DFT results

Crystal	Space group	System	Functional	Remark	Result
the aqueous cleavage of the Al-N bond of [Al(OH)3-NH2]⁻ (a cluster model of AlN in an alkali) by HF	-	3 further explicit waters, etchant at 1 mol/L, a path on which the metal first binds the new group	ωB97M-V/C-PCM//B3LYP-D4	this method missed its lab check; the change with temperature is unreliable; the metal has fewer neighbors than in many solids, so may react far more easily than its film; the metal may hold too few waters; ωB97M-V's barriers on metals are below measured ones	log10 of the Eyring rate per bond in s⁻¹ (80 °C, 1 mol/L of etchant) 11.8
amorphous SiO2 with 4.1 OH per nm²	-	reaction O-H* + HfCp2Cl2 → O-Hf(C5H5)Cl2* + CpH (HfCp2Cl2 = dichlorobis(cyclopentadienyl)hafnium), 1.45 nm² cell, gas at 10 Pa	transition-state theory on ωB97M-V//r2SCAN+rVV10	r2SCAN+rVV10 missed its lab check on sticking probabilities; a higher saddle may lie on the way; one patch of a glass that a learned potential made; the adsorbed and transition states count from slightly different forms of the surface; the slab has a lower form; with estimated vibrations	log10 of the rate constant of the reaction from the adsorbed state in s⁻¹ (250 °C) -2.6
4-atom Ru cluster on TiN(111), with a full layer of O in the places of the next N, and H on one O in three	-	-	r2SCAN+rVV10	an idealized termination; this method missed its lab check; reactions weren't searched for, so a lower one may exist	energy of a form that breaks surface bonds, relative to the lowest intact form -1.12 eV
[In(C2H7NO)(OH)(H2O)3]2+ cation in aqueous media	-	distorted octahedral, singlet, ligand bound by 1 alcohol OH and 1 amine N, protonated at coordinated alcohol O; ligand, in any protonation state: ethanolamine	ωB97M-V/SMD//B3LYP-D4 with no outer waters	-	HOMO energy -10.947 eV; LUMO energy (may be a diffuse state) 0.039 eV; continuum solvation energy -947.6 kJ/mol; dipole moment (about the center of mass) 11.38 D
Al(CH2CHCH2)I adsorbed on the Al/Co termination of CoAl(110)	-	-	rev-vdW-DF2	this method missed its lab check	formation energy (against Al(s), CH4(g), HI(g) and H2(g)) -0.47 eV
MoBr4* dissociation to MoBr3* + Br* on I/Mo(110) with 5.3 I atoms/nm²	-	A = 1.12 nm²	r2SCAN+rVV10//rev-vdW-DF2	this method puts whole depositions too far uphill; the layer rearranges into a higher form than its reference, and a lower one may exist	reaction energy (each species adsorbed separately) -0.65 eV
monoclinic HfO2	P21/c	interstitial H next to interstitial N, net spin 0 μB at charge +2 and 1 μB at charge +1, in a metastable form at charge +1	DD-r2SCAN	one charge is never the lowest (negative U); such values missed their lab check	relaxation energy (charge +2, from the geometry of charge +1) 1.20 eV; Huang Rhys factor (charge +2, from the geometry of charge +1) 32; effective phonon energy (charge +2, along the +2/+1 configuration coordinate) 32 meV; effective phonon energy (charge +1, along the +2/+1 configuration coordinate) 32 meV
TaC–monoclinic HfO2–TaC junction with all three layers (001)-oriented	-	Hf atom (bonded to 5 O at 1.91 to 2.18 Å; 3.0 Å into the monoclinic HfO2(001) from the electrode's outer plane) in a stack	r2SCAN ΔSCF	atoms' shifts narrowly missed their lab check; one small model of the interface; a final state screened by an electron from the metal, up to 1 eV under the poorly screened one; the oxide's binding energies are probably too high	difference of the Hf 4f binding energy from that of gaseous HfF4 (the solid's counted from the Fermi level, and the gas's from the vacuum level) -8.46 eV
adsorbed layer of Br atoms on Al-terminated Al3Ti(110)	-	A = 1.4 nm²	optB88-vdW//rev-vdW-DF2	not checked against measurements; the surface itself rearranges	mean formation energy per adsorbate (7.1 per nm², against Br2(g)) -1.95 eV
Cu2O(100) model of the Cu native oxide, with 5.6 bridging OH sites per nm²	-	reaction O-H* + Ru(EtCp)(dmpd) → O-Ru(dmpd)* + EtCpH (Ru(EtCp)(dmpd) = (2,4-dimethylpentadienyl)(ethylcyclopentadienyl)ruthenium), supercell area of 1.43 nm²	optB88-vdW//r2SCAN+rVV10	r2SCAN+rVV10 missed its lab check on barriers; a higher saddle may lie on the way	transition-state energy (relative to the separated reactants) 0.68 eV
W (110), bare	-	reaction iPrOH → C3H7O* + H* (by C-H scission; iPrOH = isopropanol), supercell area of 1.13 nm²	optB88-vdW//r2SCAN+rVV10	not checked against measurements	reaction energy (from the separated reactants to the adsorbed products) -1.47 eV
extra tin atom in CH2-bridged organosilicate glass (SiCOH) with a CH2 bridge fraction of 0.25	-	charge +1, Fermi level at the gap centre, ⟨lowest-energy site⟩ averaged over the simulation cells	PBEsol on r2SCAN geometries	not checked against measurements; the glass is a bond-switching model	solution energy (against bulk Sn) 2.78 eV; solution energy (against a free Sn atom) -0.79 eV
hydroxylated monoclinic ZrO2(-111), with 4.5 bridging OH per nm²	-	surface Zr atom (bonded to 6 O; 1.4 Å below the adsorbate-free surface's top heavy atom) beside intact adsorbed SiMe3(NMe2), coverage 0.75 per nm²	PBEsol ΔSCF on r2SCAN+rVV10 geometries	its lab check passed, but had no case like this; a bond of the surface opens; less sure for a transition metal in a compound	core-level Zr 3d5/2 binding-energy shift (relative to the substrate's own line) 0.26 eV
non-crystalline In–Ga–Zn oxide with [In]:[Ga]:[Zn] = 1:1:4	-	O atom (bonded to 1 In and 3 Zn at 1.96 to 2.24 Å), quenched sample no. 3, free of defects	HSE06 on r2SCAN geometries	such values missed their lab check; a learned potential made the glass	quadrupole coupling C_Q of ¹⁷O -2.33 MHz
bare Cu(111)	-	inhibitor layer of 1,2,4-triazole (bound by triazole → C2H2N3* + ½ H2), 1.48 nm² cell	rev-vdW-DF2//r2SCAN+rVV10	r2SCAN+rVV10 missed its lab check on layers' densities and losses	reaction energy per added molecule (from 0 to 0.7 per nm²) -0.66 eV; reaction energy per added molecule (from 0.7 to 1.3 per nm²) -0.71 eV; reaction energy per added molecule (from 1.3 to 2 per nm²) -0.71 eV; reaction energy per added molecule (from 2 to 2.7 per nm²) -0.71 eV; reaction energy per added molecule (from 2.7 to 3.4 per nm²) -0.71 eV; reaction energy per added molecule (from 3.4 to 4 per nm²) -0.75 eV
InGaZnO4 (amorphous, quench rate = 270 K/ps)	-	O atom (bonded to 2 Ga and 1 Zn; 3.41 Å from the defect) at an O vacancy holding one H (charge -1; as H on metal; the missing O was bonded to 1 In and 3 Zn; nearest metals In at 1.6 Å, In at 1.8 Å, Zn at 2.0 Å, Zn at 3.6 Å and In at 3.9 Å)	HSE06 on r2SCAN geometries	such values missed their lab check; a learned potential made the glass; metals trap two of the electrons, and in HSE06 such forms are almost never as stable as charge +1; includes a lasting rearrangement of the glass	quadrupole coupling C_Q of ¹⁷O 5.75 MHz
gas-phase reaction InH3(C2H4) → InH3 + C2H4	-	-	PBE0-D3(BJ)	this method missed its lab check	bond dissociation enthalpy at 298 K 34.8 kJ/mol; reaction entropy at 298 K and 1 bar 110 J/(mol K)
anatase TiO2	-	Al_Ti–N_O pair, lowest-energy structure taken separately for each charge	r2SCAN meta-GGA	the supercell may bias an open shell's anisotropy; not checked against measurements	slope of the formation energy with tensile biaxial strain in the (001) plane (charge +1, Fermi level at the valence band top) 19 meV/%; slope of the formation energy with tensile strain under uniaxial stress along [100] (charge +1, Fermi level at the valence band top, minimum over orientations) -59 meV/%; slope of the formation energy with tensile strain under uniaxial stress along [100] (charge +1, Fermi level at the valence band top, maximum over orientations) 74 meV/%
WS2 (2H polytype, P63/mmc) containing 3.7×10²⁰ As atoms per cm³ on 1% of its S lattice sites	-	layered bulk, neutral dopants in a periodic supercell, undoped r2SCAN+rVV10 lattice parameters, without SOC	r2SCAN on r2SCAN+rVV10 geometries	the same calculation in HSE06 missed its lab check	optical effective mass of the holes 0.732 m_e; unscreened plasma energy 0.832 eV
gas-phase reaction Hf(iPr)(NMe2)3 → Hf(NMe2)3 + iPr	-	-	a collision-limit estimate on ωB97M(2)//PBE0-D3(BJ)	not checked against measurements	log10 of an upper bound on the high-pressure rate constant in s⁻¹ (200 °C) -13.1; log10 of an upper bound on the high-pressure rate constant in s⁻¹ (300 °C) -7.4; log10 of an upper bound on the high-pressure rate constant in s⁻¹ (400 °C) -3.4
non-crystalline In–Ga–Zn oxide with [In]:[Ga]:[Zn] = 1:4:1	-	In atom (bonded to 5 O; to 6 O without the defect; 2.61 Å from the defect) at an O vacancy (charge +2; the missing O was bonded to 2 In and 1 Ga; nearest metals Ga at 2.2 Å, In at 2.5 Å, In at 2.6 Å, Ga at 3.1 Å and In at 3.4 Å)	r2SCAN meta-GGA	such values missed their lab check, which had only other elements; a learned potential made the glass	quadrupole coupling C_Q of ¹¹⁵In -86 MHz; field-gradient asymmetry η 0.57
I/CoSi(100) adlayer system with atomic I on the mixed Co/Si termination	-	A = 1.17 nm²	optB88-vdW//rev-vdW-DF2	not checked against measurements	mean formation energy per adsorbate (0.9 per nm², against I2(g)) -1.59 eV; mean formation energy per adsorbate (1.7 per nm², against I2(g)) -1.61 eV; mean formation energy per adsorbate (2.6 per nm², against I2(g)) -1.61 eV; mean formation energy per adsorbate (3.4 per nm², against I2(g)) -1.62 eV; mean formation energy per adsorbate (4.3 per nm², against I2(g)) -1.62 eV; mean formation energy per adsorbate (5.1 per nm², against I2(g)) -1.62 eV
β-Si3N4	P63/m	point defect Ta_Si, total magnetic moment 0 μB for q = -1 and 1 μB for q = -2	DD-r2SCAN	the spin is unsure; such values missed their lab check	emission width at 0 K (hole capture at charge -2) 0.53 eV
gaseous ReO	-	name: rhenium monoxide	ωB97M-V//ωB97X-D3(BJ)	not checked against measurements	anion vertical detachment energy 1.98 eV